Simulation summary

DD-r2SCANH gives Al<sub>2</sub>MgO<sub>4</sub> (Cmcm) a calculated smallest direct gap of 8.910 eV.

TASK predicts that delafossite LaCuO2 (R-3m) (+3% biaxial strain in the (11-20) plane, other dimensions held) has a calculated smallest direct gap of 3.404 eV.

rev-vdW-DF2 predicts that BiYO<sub>2</sub>Se (Cmcm) has a calculated smallest direct gap of 1.932 eV.

rSCAN gives a free-standing 2D crystal of TiS<sub>2</sub> a calculated smallest direct gap of 0.646 eV.

PBEsol gives KBaBi (F-43m) a calculated smallest direct gap of 1.274 eV.

r2SCAN predicts that ZnTe (P6422) (at 8 GPa) has a calculated smallest direct gap of 1.684 eV. In the lab, ZnTe (F-43m) at ambient pressure shows a band gap of 2.28 eV (298 K).

HSE06 predicts that HgCdCu<sub>4</sub>Cl<sub>8</sub> (Amm2) has a calculated smallest direct gap of 1.959 eV.

HSE06 gives RbSeO2F (P21/m) (-1.6% biaxial strain in the (001) plane) a calculated smallest direct gap of 5.194 eV, a hole mass (harmonic mean over directions) of 3.515 m_e, an energy relative to the unstrained cell of 1.890 meV/atom and a mean in-plane stress, positive in tension of -0.740 GPa.

r2SCAN+D3(BJ) predicts that Al<sub>2</sub>GaIn<sub>3</sub>Sb<sub>6</sub> (Pmm2) has a calculated smallest direct gap of 0.580 eV.

HSE06 predicts that Cu<sub>2</sub>Rb<sub>2</sub>STe (Amm2) (under uniaxial strain of -3% in the [010] direction) has a calculated smallest direct gap of 2.545 eV.

WC gives a sheet of WMoS3Te (+0.8% biaxial strain in its plane) a calculated smallest direct gap of 1.358 eV.

HSE06 predicts that Zn<sub>4</sub>BeMgSe<sub>6</sub> (P3m1) has a calculated smallest direct gap of 2.737 eV.